wurtzite ZnO:Be with 4 Be on the Zn sublattice, 16 formula units per cell, one quasi-random cell, stress-free / r²SCAN+rVV10 (remark: not checked against measurements; the rock-salt cell is probably only metastable; the rock-salt cell is far from its ideal form; functionals give different forms of the rock-salt cell; the wurtzite cell's phonons weren't tested) / energy relative to the rock-salt phase -285.5 meV per formula unit